DFT results

## RbThSe₂F (P2₁/m)
r2SCAN+rVV10 results
formation energy per atom: -2.50 eV/atom

## Hf₂ZrAs (Cmcm)
DFT (r2SCAN) results
formation energy per atom: -0.76 eV/atom

## C7H5BrO3 (P-1)
r2SCAN+rVV10 results
formation energy per atom: -0.39 eV/atom

## Y₄Pd₃Zn (Pmm2)
DFT (r2SCAN) results
formation energy per atom: -0.79 eV/atom

## NiCuAu₂ (Cmmm)
DFT (r2SCAN) results
formation energy per atom: 0.03 eV/atom

## Fe2As3Se (Pm)
DFT (r2SCAN) results
formation energy per atom: -0.18 eV/atom

## PmTb₃N₄ (P2/c)
DFT (r2SCAN) results
formation energy per atom: -1.86 eV/atom

## Mg₃Sb₂ (Fdd2)
r2SCAN+rVV10 results
formation energy per atom: -0.39 eV/atom
experiment: Mg3Sb2 (P-3m1): formation enthalpy = -300.1 kJ/mol